Simulation summary

Hf7WO16 in P1, (001) surface; DFT-r2SCAN (remark: may be polar); E_surf: 1.53 J m-2
NiAl6TiO12 in P-1, (001) surface; DFT-r2SCAN; E_surf: 1.68 J m-2
Mo2ReAl(110) surface in Fm-3m; DFT-r2SCAN; E_surf: 2.34 J m-2
NbW2B in P42/n, (100) surface; DFT-r2SCAN; E_surf: 3.34 J m-2
RbAuSe(011) surface in Cmcm; r2SCAN+rVV10; E_surf: 0.36 J m-2
Zr3SbO8(-411) surface in P1; DFT-r2SCAN; E_surf: 1.13 J m-2
Pb3Ir2S3(11-20) surface in R-3; r2SCAN+rVV10 (remark: may be polar); E_surf: 1.11 J m-2
Cu6PdO8(011) surface in Immm; DFT-r2SCAN; E_surf: 0.88 J m-2
AlSi3AsSe6(10-14) surface in R3m; r2SCAN+rVV10; E_surf: 0.36 J m-2
YNi3B2(10-11) surface in P6/mmm, no spin; DFT-r2SCAN; E_surf: 1.68 J m-2
CrTa5Te4(010) surface in Cmmm, no spin; r2SCAN+rVV10; E_surf: 0.25 J m-2
niobium(IV) oxide (NbO2) in Pna21, (310) surface plane; DFT-r2SCAN; E_surf: 1.33 J m-2
YHf2Au7 in P4/mmm, (111) surface; DFT-r2SCAN; E_surf: 1.20 J m-2
PtAlSi(111) surface in F-43m; DFT-r2SCAN; E_surf: 1.28 J m-2
Ni8In4MoTe8(0001) surface in P63/mmc; r2SCAN+rVV10; E_surf: 0.82 J m-2
CuMgGaSe3(010) surface in Cc; r2SCAN+rVV10; E_surf: 0.53 J m-2
Ag7Al7TcHF32 in P1, (111) surface; DFT-r2SCAN (remark: may be polar); E_surf: 0.56 J m-2
chromium aluminium carbide MAX phase(10-10) surface in P63/mmc; DFT-r2SCAN; E_surf: 1.99 J m-2
ordered BaTe1.5Se1.5(20-1) surface in Cm; DFT-r2SCAN; E_surf: 0.31 J m-2
Li2HoYTe4(01-14) surface in P-3m1; r2SCAN+rVV10; E_surf: 0.51 J m-2
HfTi4N(100) surface in C2/c; DFT-r2SCAN; E_surf: 2.19 J m-2
PbLu4Se3(100) surface in I4/mmm; r2SCAN+rVV10; E_surf: 0.67 J m-2
Hf7B10N2(0001) surface in P-3m1; DFT-r2SCAN; E_surf: 2.78 J m-2
Fe5Pd3(111) surface in C2/m; DFT-r2SCAN; E_surf: 1.86 J m-2
MoO3 in R3c, (11-20) surface; r2SCAN+U; E_surf: 0.60 J m-2
Fe2Pt(103) surface in I4/mmm; DFT-r2SCAN; E_surf: 1.87 J m-2
Bi2WO6 in Pca21, (110) surface; DFT-r2SCAN (remark: perhaps lowered by a distortion); E_surf: 0.67 J m-2
UNi2Zn3 in Imm2, (010) surface; DFT-r2SCAN; E_surf: 1.35 J m-2
Zr4C2ON(0001) surface in R-3m; DFT-r2SCAN; E_surf: 1.30 J m-2
BaSrBiTaO6(011) surface in Pc; DFT-r2SCAN; E_surf: 0.68 J m-2
ScGa2Al(221) surface in P4/mmm; DFT-r2SCAN; E_surf: 1.18 J m-2
Ba2ThO4 in Pbam, (010) surface; DFT-r2SCAN; E_surf: 0.74 J m-2